DFT results

compound & case & method & remark & theoretical mean energy of the third-lowest majority-spin impurity band in the gap (above the valence band edge) [eV] & theoretical bottom of the third-lowest majority-spin impurity band in the gap (above the valence band edge) [eV] & theoretical top of the third-lowest majority-spin impurity band in the gap (above the valence band edge) [eV] & filling of the third-lowest majority-spin impurity band in the gap [%] & share on Mo of the third-lowest majority-spin impurity band in the gap [%] & share on Mo's neighbors of the third-lowest majority-spin impurity band in the gap [%] \\
\hline
MgZnO2 (Pmc21) with Mo on 6.25% of the Mg sites (1.3×10²¹ cm⁻³) & ordered alloy, periodic array of neutral dopants, at the undoped r2SCAN lattice, site symmetry 1, no spin-orbit coupling & TASK on r2SCAN geometries & not checked against measurements; another form is close in energy, and other methods may prefer it; its carriers are neither clearly free nor bound & 3.61 & 3.42 & 3.64 & 100 & 67 & 21 \\